α-cristobalite SiO2(101) with a single-silanol density of 4.9 nm⁻², band of the symmetric C-H stretch of CH3 bonded to Si (2 modes per cell) at the reacting site after the step O-H* + SiMe3(OEt) → O-SiMe2(OEt)* + CH4, lateral cell size 1.6 nm² | rev-vdW-DF2 (remark: not checked against measurements; the product may have lower forms) | infrared intensity (per cell, field normal to the surface): 4.0 km/mol